Computed values

When FePtPdNi (Pmm2) (+1.2% biaxial strain in the (001) plane) is calculated with PBE, the longest distance from Ni to its first shell of neighbours is 2.708 Å and the strain normal to the (001) plane is -1.467 %.
When Ti7NiSi8 (Pm) (-2.25% biaxial strain in the (001) plane) is calculated with PBEsol, the longest distance from Ni to its first shell of neighbours is 2.462 Å and the strain normal to the (001) plane is 1.910 %.
When Hf2CoNi3Si4 (C222) (+1.5% biaxial strain in the (001) plane) is calculated with PBE, the longest distance from Ni to its first shell of neighbours is 2.286 Å and the strain normal to the (001) plane is -1.169 %.
We ran PBEsol on FePtNi2 (P2/m) (+1.5% biaxial strain in the (010) plane) and found that its longest distance from Ni to its first shell of neighbours is 2.706 Å and its strain normal to the (010) plane is -1.951 %.
When orthorhombic FeCoNi₂ (Pmm2) is calculated with PBE, the longest distance from Ni to its first shell of neighbours is 2.591 Å.
We ran PBE on orthorhombic Fe₅Ni (Cmmm) ((001) plane strained biaxially by -1.5%) and found that its longest distance from Ni to its first shell of neighbours is 2.494 Å and its strain normal to the (001) plane is 1.148 %.
When orthorhombic FeNiBi₂ (Cmmm) is calculated with PBEsol, the longest distance from Ni to its first shell of neighbours is 2.792 Å.
When CoNi2Si6 (Immm) (at 2.5 GPa) is calculated with r²SCAN, the longest distance from Ni to its first shell of neighbours is 2.316 Å and the change in volume is -1.304 %.
We ran PBEsol on Fe2Ni5 (C2/m) (+3% biaxial strain in the (001) plane) and found that its longest distance from Ni to its first shell of neighbours is 2.575 Å and its strain normal to the (001) plane is -3.052 %.
We ran PBEsol on orthorhombic MnCoNi₆ (Pmm2) and found that its longest distance from Ni to its first shell of neighbours is 2.525 Å.
We ran PBE on Fe3Co2Ni (Cmmm) (+1% biaxial strain in the (001) plane) and found that its longest distance from Ni to its first shell of neighbours is 2.969 Å and its strain normal to the (001) plane is -1.738 %.
We ran PBEsol on orthorhombic NiGe (Pnma) and found that its longest distance from Ni to its first shell of neighbours is 2.766 Å.
We ran PBEsol on PtNi3Ge4 (Pm) (+1.5% biaxial strain in the (100) plane) and found that its longest distance from Ni to its first shell of neighbours is 2.910 Å and its strain normal to the (100) plane is -1.483 %.
When orthorhombic CoPdNi₂ (Pmm2) is calculated with PBEsol, the longest distance from Ni to its first shell of neighbours is 2.653 Å.
We ran PBE on MnP-type NiSi (Pnma) (+2% biaxial strain in the (001) plane) and found that its longest distance from Ni to its first shell of neighbours is 2.740 Å and its strain normal to the (001) plane is -1.767 %.
We ran r²SCAN on monoclinic Ni₃In₂Sb₂ (C2/m) ((001) plane strained biaxially by +3%) and found that its longest distance from Ni to its first shell of neighbours is 3.015 Å and its strain normal to the (001) plane is -2.415 %.